compound, system, functional, remark, result
gas-phase dissociative electron attachment e⁻ + Ti(NHMe)4 → Ti(NHMe)3⁻ + NHMe, -, B2GP-PLYP-D3(BJ)//ωB97X-D3(BJ), not checked against measurements; a ground state's spin is unsure, 0 K thermochemical threshold energy 3.84 eV
H_i in a-In-Ga-Zn-O (In:Ga:Zn = 2:1:1), -, HISS, a learned potential made the glass; not checked against measurements; in r2SCAN it would probably ionise first at some sites, "spread (1σ) over sites in the smallest single-hop diffusion barrier of H among the cations, charge state -1 0.33 eV"
gaseous ZrCpMe3⁺, "doublet, cation of: (cyclopentadienyl)trimethylzirconium", ωB97X-D3(BJ), -, zero-point energy correction 5.059 eV
CH₃OH(a) → CH₂OH(a) + H(a) on the Ir(211) facet, -, rev-vdW-DF2, this method missed its lab check, "intrinsic activation energy of the surface step, from the adsorbed reactant 0.46 eV; saddle-point energy with respect to the gaseous reactant -0.46 eV"
single Ru adatom on α-cristobalite SiO2(101) with 4.9 Si-H per nm², adsorbate–surface reactions permitted, GGA-PBEsol, "the same calculation in r2SCAN+rVV10 missed its lab check; it reacts with the surface, and a lower structure may well be missing", "adatom binding energy Eb, free-atom reference (positive = bound) 2.94 eV"
"second transition state in the aqueous cleavage of the Si-C bond of Si(OH)3-C2H5 (a cluster model of a low-k film, as made or after a plasma) by OH⁻", "3 further explicit waters, etchant at 1 mol/L, associative path; at this point: Si-C breaks and H transfer", ωB97M-V/SMD//B3LYP-D4, -, Wiberg bond index (WBI) for the Si-C bond to the departing group 0.23; intrinsic atomic orbital (IAO) charge on the Si center 1.87 e; IAO partial charge of the leaving carbon atom -0.79 e
gaseous IrF(NH2)⁺, "triplet, cation of: amidofluoroiridium", ωB97X-D3(BJ), -, Ir–F interatomic distance 1.805 Å; Ir–N interatomic distance 1.817 Å; fluorine–iridium–nitrogen angle 150 deg
InGaZnO₄ in the amorphous state, "O atom (bonded to 2 In and 1 Zn; to 3 In and 1 Zn without the defect; 2.75 Å from the defect) at an O vacancy holding one H (charge -1; as H on metal; the missing O was bonded to 1 In, 1 Ga and 2 Zn; nearest metals Ga at 2.0 Å, In at 2.1 Å, Zn at 2.3 Å, Zn at 2.4 Å and In at 3.6 Å)", LAK on r²SCAN geometries, "such values missed their lab check; a learned potential made the glass; it may ionize in a larger cell; metals trap two of the electrons, and in HSE06 such forms are almost never as stable as charge +1; the sign means little, as η is near 1", NQCC C_Q for ¹⁷O 1.72 MHz
"H/Si(001)-(2×1), H-covered everywhere but the reaction site", "reaction AsH3(g) → AsH2* + H* (dissociative adsorption; AsH2 goes to the Si atom and H to the Ge atom) at the two atoms of one dimer (bare Si and bare Ge), periodic surface cell, 2.36 nm²", ωB97M-V//r²SCAN+rVV10, r2SCAN+rVV10 missed its lab check on barriers, activation barrier relative to the adsorbed state 0.83 eV; relative energy of the transition state (zero = separated reactants) -0.11 eV; ΔE‡_rev 2.25 eV
3C-SiC, "point defect Nᵢ, 3C polytype, charge +2, spin 1/2, about C2v symmetry, nucleus: C with 1 N at 1.26 Å and 2 Si at 1.89 Å, 1.26 Å from the atom with the most spin", DD-PBE0 on HSE06 geometries, -, isotropic HFCC for ¹³C -25.4 MHz; ¹³C anisotropic hyperfine parameter b (A∥ = a + 2b) 20.5 MHz; N↑ − N↓ in the atom's Voronoi cell 0.155 electrons
the gas-phase reaction RuCp(SiH3)(CO)2 → Ru(SiH3)(CO)2 + Cp, -, r²SCAN-D4//PBE0-D3(BJ), not checked against measurements, BDE at 298 K 443.2 kJ mol⁻¹
clean Ru(0001) surface, "bis(ethylcyclopentadienyl)ruthenium adsorbed on a full inhibitor layer of butanethiol (bound by BuSH → C4H9S* + ½ H2; 5.7 per nm²), simulation cell cross-section 1.57 nm²", transition-state theory on optB88-vdW//r²SCAN+rVV10, not checked against measurements; with estimated vibrations, log10(k_des/s⁻¹) for molecular desorption at 150 °C 10.7; log10(k_des/s⁻¹) for molecular desorption at 250 °C 12.1; log10(k_des/s⁻¹) for molecular desorption at 350 °C 13.1